Rb2LiAgThO4 (Cm, no. 8) / HSE12 (remark: doubtful: the cell and its end members may not have kept one structure) / excess enthalpy over a mechanical mixture of C2/m Rb2Li2ThO4 and C2/m Rb2Ag2ThO4 27.43 meV atom⁻¹